Within DFT-PBEsol, KLiTa2O6 (R3, rhombohedral) (uniaxial strain ∥ [0001]: +3%) (remark: doubtful) is found to have a directionally averaged hole effective mass (harmonic mean) of 1.747 m_e.